First-principles data

Calculations on SrBa2Te3 (P-3m1) (in the unit cell of SrPb2Te3) with HSE06 yield a calculated E_g (direct) of 2.477 eV and a hole eff. mass (directional harmonic avg.) of 0.329 m_0.

With HSE06, we obtain for W3CrO12 (Cm) (remark: doubtful: the cells may differ in a second way, such as a distortion that only some of them made, so their differences needn't come from the stated change) a calculated E_g (direct) of 2.303 eV.